Crystal  Symmetry  Case  Functional  Remark  Result
hexagonal close-packed Ru  -  -  optB88-vdW  -  D(E) averaged from about 0.2 eV below to about 0.2 eV above EF 0.866 states/eV per atom
Au (111)  No. 225  7.1 Å thick layer  GGA-PBE  -  D(E) averaged from about 0.2 eV below to about 0.2 eV above EF 0.311 states/eV per atom
TiSi (110)  No. 225  5.4 Å thick layer  GGA-PBEsol  -  D(E) averaged from about 0.2 eV below to about 0.2 eV above EF 0.836 states/eV per atom
CdCrSTe  No. 156  -  GGA-PBEsol  -  D(E) averaged from about 0.2 eV below to about 0.2 eV above EF 0.559 states/eV per atom; ⟨vF⟩ 3.458 10⁵ m/s; spin polarisation of the electronic states near the Fermi level 2.88 %; highest spin moment of any atom 2.989 μ_B
ZrSnSe4  P2/m  sheet, 1 layer  r²SCAN  -  D(E) averaged from about 0.2 eV below to about 0.2 eV above EF 0.164 states/eV per atom
Ni3Pd  Pmmn  (100) surface, 6.3 Å film  GGA-PBE  -  D(E) averaged from about 0.2 eV below to about 0.2 eV above EF 2.072 states/eV per atom; spin polarisation of the electronic states near the Fermi level -84.59 %; highest spin moment of any atom 0.799 μ_B
L12 Au3Pt (111)  -  9.3 Å thick layer  GGA-PBEsol  doubtful  D(E) averaged from about 0.2 eV below to about 0.2 eV above EF 0.505 states/eV per atom
tetragonal WSi2  I4/mmm  (110) surface, 11.3 Å film  DFT-LDA  -  D(E) averaged from about 0.2 eV below to about 0.2 eV above EF 0.470 states/eV per atom
Zr2CN (10-10)  No. 166  3.8 Å thick layer  r²SCAN  -  D(E) averaged from about 0.2 eV below to about 0.2 eV above EF 0.360 states/eV per atom
orthorhombic WTe2  -  atomically thin sheet, 2-layer  DFT-LDA  -  D(E) averaged from about 0.2 eV below to about 0.2 eV above EF 0.187 states/eV per atom
InAs  -  slab cut parallel to the (001) plane, ~14 Å thick, outermost As replaced by P  GGA-PBE  -  D(E) averaged from about 0.2 eV below to about 0.2 eV above EF 0.653 states/eV per atom
Pd2Au  Cmcm  (001) surface, 5.9 Å film  GGA-PBEsol  -  D(E) averaged from about 0.2 eV below to about 0.2 eV above EF 1.314 states/eV per atom
tetragonal TiH2  -  -  GGA-PBE  -  D(E) averaged from about 0.2 eV below to about 0.2 eV above EF 0.417 states/eV per atom
Al3Rh (110)  No. 123  8.0 Å thick layer  r²SCAN  -  D(E) averaged from about 0.2 eV below to about 0.2 eV above EF 0.493 states/eV per atom
diamond-cubic Ge  Fd-3m  -  GGA-PBE  doubtful  D(E) averaged from about 0.2 eV below to about 0.2 eV above EF 0.016 states/eV per atom
body-centered cubic Ta  -  -  GGA-PBEsol  -  D(E) averaged from about 0.2 eV below to about 0.2 eV above EF 1.305 states/eV per atom; ⟨vF⟩ 6.148 10⁵ m/s
Fe2PtNi  Pmmm  (110) surface, 4.2 Å film  GGA-PBEsol  -  D(E) averaged from about 0.2 eV below to about 0.2 eV above EF 1.182 states/eV per atom; spin polarisation of the electronic states near the Fermi level -63.27 %; highest spin moment of any atom 2.939 μ_B
NbSSe  No. 160  atomically thin sheet, 4-layer  vdW-DF-cx  -  D(E) averaged from about 0.2 eV below to about 0.2 eV above EF 0.907 states/eV per atom
TiHfC2 (110)  No. 123  6.7 Å thick layer  GGA-PBE  -  D(E) averaged from about 0.2 eV below to about 0.2 eV above EF 0.232 states/eV per atom
T′-CuLa2O4  -  -  GGA-PBE  doubtful  D(E) averaged from about 0.2 eV below to about 0.2 eV above EF 0.120 states/eV per atom
LiNbO3-type OsLiO3 (11-20)  No. 161  10.1 Å thick layer  GGA-PBEsol  -  D(E) averaged from about 0.2 eV below to about 0.2 eV above EF 0.454 states/eV per atom
IrLaSi3 (100)  No. 107  4.3 Å thick layer  vdW-DF2  -  D(E) averaged from about 0.2 eV below to about 0.2 eV above EF 0.635 states/eV per atom
Al2Tl2AuCo (11-20)  No. 166  6.3 Å thick layer  r²SCAN  -  D(E) averaged from about 0.2 eV below to about 0.2 eV above EF 0.655 states/eV per atom
TiSe  -  (001) film, about 9 Å thick, with B for the outermost Se  GGA-PBE  -  D(E) averaged from about 0.2 eV below to about 0.2 eV above EF 0.729 states/eV per atom; spin polarisation of the electronic states near the Fermi level -2.48 %; highest spin moment of any atom 0.321 μ_B